{"formula": "a-In–Ga–Zn–O with cation ratio In:Ga:Zn = 1:4:1", "case": "Ga atom (bonded to 5 O at 1.87 to 1.99 Å), pristine, quenched model 6", "xc": "HSE06 on r2SCAN geometries", "remark": "such values missed their lab check; a learned potential made the glass", "quadrupole coupling C_Q of ⁷¹Ga [MHz]": -7.9}
{"formula": "a-InGaO (In:Ga = 1:2)", "case": "Ga atom (bonded to 5 O; to 4 O without the defect; 3.19 Å from the defect) at an O vacancy holding two H (charge +2; as one H on metal and a hydroxyl; the missing O was bonded to 3 Ga; nearest metals Ga at 1.8 Å, Ga at 2.3 Å, Ga at 2.7 Å, Ga at 3.0 Å and Ga at 3.0 Å)", "xc": "HSE06 on r2SCAN geometries", "remark": "such values missed their lab check; a learned potential made the glass", "quadrupole coupling C_Q of ⁷¹Ga [MHz]": 19.5}
{"formula": "amorphous Ga-Zn oxide (Ga:Zn = 5:1)", "case": "Ga atom (bonded to 5 O; 3.57 Å from the defect) at an O vacancy holding one H (charge -1; as H on metal; the missing O was bonded to 2 Ga and 1 Zn; nearest metals Ga at 1.6 Å, Ga at 1.6 Å, Zn at 2.3 Å, Ga at 2.9 Å and Ga at 3.1 Å)", "xc": "HSE06 on r2SCAN geometries", "remark": "such values missed their lab check; a learned potential made the glass; metals trap two of the electrons; the sign means little, as η is near 1", "quadrupole coupling C_Q of ⁷¹Ga [MHz]": 11.5}
{"formula": "a-GaZnO (Ga:Zn = 2:1)", "case": "Ga atom (bonded to 4 O at 1.84 to 1.86 Å), pristine, quenched model 5", "xc": "HSE06 on r2SCAN geometries", "remark": "such values missed their lab check; a learned potential made the glass; the sign means little, as η is near 1", "quadrupole coupling C_Q of ⁷¹Ga [MHz]": 13.5}
{"formula": "amorphous In-Ga oxide (In:Ga = 1:5)", "case": "Ga atom (bonded to 5 O at 1.82 to 2.11 Å), defect-free, quenched sample 5", "xc": "r2SCAN", "remark": "such values missed their lab check; a learned potential made the glass; the sign means little, as η is near 1", "quadrupole coupling C_Q of ⁷¹Ga [MHz]": -19.7, "field-gradient asymmetry η": 0.90}
{"formula": "Ga2O3 (amorphous)", "case": "Ga atom (bonded to 4 O; 3.74 Å from the defect) at interstitial H (charge +1; as a hydroxyl; nearest metals Ga at 2.5 Å, Ga at 2.5 Å, Ga at 2.8 Å, Ga at 2.9 Å and Ga at 3.2 Å)", "xc": "LAK on r2SCAN geometries", "remark": "such values missed their lab check; a learned potential made the glass; includes a lasting rearrangement of the glass; the sign means little, as η is near 1", "quadrupole coupling C_Q of ⁷¹Ga [MHz]": 21.3}